Calculated properties

Compound & Case & Theory & Remark & Work of adhesion (between the h-BN and the upper Al3Sc) [J/m²] \\
\hline
the L12 Al3Sc(111) / one sheet of h-BN / L12 Al3Sc(111) junction & listed from the bottom up, matched at 3:16:3 surface cells, each crystal's close-packed rows turned from the last one's by 30° then 30°, the two leads aligned, taking the sheet's zigzag rows & vdW-DF-cx & the same calculation in r2SCAN missed its lab check; an idealized interface & 0.38 \\